Computed values

A sheet of W2Se3Te (+2.25% uniaxial strain in its plane, at right angles to a shortest lattice vector) was studied in DFT-PBEsol (remark: doubtful), where its electron affinity equals 3.97 eV.

Within TPSS, a sheet of InSe (-1.5% biaxial strain in its plane) is found to have an electron affinity of 4.23 eV.

A sheet of Mo3S4Te2 was studied in DFT-PBEsol (remark: doubtful), where its electron affinity equals 3.43 eV.

A 2D sheet of Cd₃Pb₂SiCl₁₈ (keeping the Zn₃Pb₂SiCl₁₈ lattice) was studied in DFT-r2SCAN, where its electron affinity equals 6.10 eV.

Within BLYP, a 2D sheet of WAsBr (biaxial strain ε_∥ = +1%) (remark: doubtful) is found to have an electron affinity of 4.77 eV.

Within DFT-PBEsol, a 2D sheet of tin disulfide is found to have an electron affinity of 5.24 eV.

A 2D sheet of TiSn₂S₆ (biaxial strain ε_∥ = +0.75%) was studied in DFT-PBE, where its electron affinity equals 5.88 eV.

Within PW91, a 2D sheet of thallium bromide is found to have an electron affinity of 2.49 eV.

A 2D sheet of MoSSe was studied in revPBE (remark: doubtful), where its electron affinity equals 4.46 eV.

A 2D sheet of molybdenum trioxide was studied in DFT-PBE, where its electron affinity equals 6.58 eV.

Within PW91, a 2D sheet of Ge₂NBr is found to have an electron affinity of 4.18 eV.

A sheet of ScSbSe2Te was studied in DFT-HSE06 (remark: doubtful), where its electron affinity equals 4.06 eV.

Within DFT-r2SCAN, a sheet of PbO (-2.4% uniaxial strain in its plane, at right angles to a shortest lattice vector) is found to have an electron affinity of 1.88 eV.

Within DFT-PBE, a 2D sheet of GeSc₂SeTe₃ (biaxial strain ε_∥ = -0.5%) (remark: doubtful) is found to have an electron affinity of 4.61 eV.

A 2D sheet of ordered MgI₁.₂₅Br₀.₇₅ (biaxial strain ε_∥ = +1.5%) was studied in DFT-PBE, where its electron affinity equals 2.87 eV.

A 2D sheet of germanium selenide was studied in DFT-PBEsol, where its electron affinity equals 3.42 eV.